Calculated properties

Within r2SCAN meta-GGA, Sc3RhGa2AlSn2 (space group Amm2) is found to have a mean Bader charge (Sc) of 1.50 e, a mean Bader charge (Rh) of -2.15 e, a mean Bader charge (Ga) of -0.19 e, a mean Bader charge (Al) of 1.37 e and a mean Bader charge (Sn) of -1.67 e.
Ga₃Pt₄La₂Ge (space group P4̄m2, #115) was studied in r2SCAN meta-GGA, where its nearest neighbours (Pt–Ga) equals 2.50 Å, its nearest neighbours (Pt–Ge) equals 2.54 Å and its nearest neighbours (La–Ga) equals 3.31 Å.
Ga₉Rh₃Eu₂ (space group Cmcm, #63) was studied in r2SCAN meta-GGA, where its volume equals 17.1 Å³ per atom.
Within r2SCAN meta-GGA, beta-ZrSi (space group Cmcm, #63) is found to have a states at the Fermi level of 0.24 per eV per atom.
Within r2SCAN+rVV10, C₁₂H₁₃NO₆ (space group P1̄, #2) is found to have an electron mass (at 29° from [10−1]) of 3.5 m_e, an electron mass (at 3° from [111]) of 8.7 m_e and an electron mass (at 13° from [1−11]) of 20 m_e.
Within r2SCAN shifted to the HSE06 gap, AcGaHfO5 (space group C2/c) is found to have an onset of direct absorption at 1 per μm of 5.65 eV, a computed onset above band gap of 0.11 eV, an onset of direct absorption at 10 per μm of 6.66 eV, a direct absorption at 589 nm of 0.00 per μm and an efficiency of an ideal solar cell 0.5 μm thick by direct absorption of 0.0 %.
Within r2SCAN meta-GGA, Sc₄GeBiSe₂ (space group P2/m, #10) is found to have an interband ε2 (3 eV) of 9.8 and an interband ε2 (5 eV) of 7.9.
S₂Br₂ (space group Aea2, #41) was studied in HSE06 hybrid DFT, where its computed least direct gap equals 3.08 eV and its computed band gap with spin-orbit coupling equals 2.83 eV.
La₂SrB₁₈ (space group P4/mmm, #123) was studied in r2SCAN meta-GGA, where its mean Bader basin volume (Sr) equals 16.6 Å³, its mean Bader basin volume (La) equals 19.8 Å³ and its mean Bader basin volume (B) equals 8.9 Å³.
Within r2SCAN meta-GGA, Ir₂CaGeSi (space group I4mm, #107) is found to have an interband ε2 (0.5 eV) of 11, an interband ε2 (0.75 eV) of 13, an interband ε2 (1 eV) of 19, an interband ε2 (1.25 eV) of 18, an interband ε2 (1.5 eV) of 14 and an interband ε2 (2 eV) of 14.
InCdRbP₂ (space group C2/m, #12) was studied in r2SCAN+rVV10, where its distance to the next valence band equals 0.08 eV.
CeSBr₃ (space group C2/m, #12) was studied in r2SCAN+U, where its field gradient Vzz (S) equals -17.1 ×10²¹ V/m², its field gradient's asymmetry (S) equals 0.77, its quadrupole coupling size (S) equals 28.6 MHz and its highest NQR line (S) equals 15.7 MHz.
V4Ir5Zn (space group P4/mmm) was studied in r2SCAN meta-GGA, where its energy of formation equals -0.53 eV per atom.
Within r2SCAN meta-GGA, PtAuS₂O₈ (space group C2/m, #12) is found to have a net moment of 0.00 μB per atom.
Within r2SCAN+rVV10, CuSe₂Br₆ (space group P1̄, #2) is found to have a distance to the next valence band of its spin of 0.52 eV.
ReNa₄O₅ (space group P1̄, #2) was studied in r2SCAN meta-GGA, where its mean spins with what they induce (Re) equals 1 μB.
Within r2SCAN+rVV10, TiU₂Rb₂S₆ (space group C2/m, #12) is found to have a states at Fermi level with spin-orbit coupling of 0.34 per eV per atom.
Ru-99 Moessbauer spectrometry of Ir₉RuCr₂ (space group P4/mmm, #123) was studied in r2SCAN meta-GGA, where its isomer shift against Ru metal (Ru) equals -0.17 mm/s, its quadrupole coupling (Ru) equals -0.03 mm/s, its field gradient Vzz (Ru) equals -0.39 ×10²¹ V/m² and its field gradient's asymmetry (Ru) equals 0.00.
Ir₃V₂MgSb₃ (space group Cc, #9) was studied in r2SCAN meta-GGA, where its electrons per atom (filled shells, Sb 5p) equals 3.7 and its band centre from the valence band top (filled shells, Sb 5p) equals -3.92 eV.
Within r2SCAN meta-GGA, SnPtLaH₂ (space group P6₃/mmc, #194) is found to have an electrons per atom (filled shells, Sn 5s) of 1.4, a band centre from the Fermi level (filled shells, Sn 5s) of -7.55 eV, an electrons per atom (filled shells, Sn 5p) of 2.8, a band centre from the Fermi level (filled shells, Sn 5p) of -2.54 eV, an electrons per atom (filled shells, H 1s) of 1.1 and a band centre from the Fermi level (filled shells, H 1s) of -5.65 eV.
Within r2SCAN meta-GGA, AuMoNb₂ (space group P4/mmm, #123) is found to have a nearest neighbours (Nb–Mo) of 2.76 Å and a nearest neighbours (Nb–Au) of 2.88 Å.
Sr2Ag3Ga (space group Pmm2) was studied in r2SCAN meta-GGA, where its interband ε2 (0.5 eV) equals 59, its interband ε2 (0.75 eV) equals 45, its interband ε2 (1 eV) equals 32, its interband ε2 (1.25 eV) equals 22, its interband ε2 (1.5 eV) equals 12 and its interband ε2 (2 eV) equals 8.7.
Within r2SCAN+rVV10, C3H4BN2Cl3 (space group P-1) is found to have a mean electron mass of 3.30 electron masses.
perovskite VMnO₃ was studied in HSE06 hybrid DFT, where its computed least direct gap equals 1.60 eV.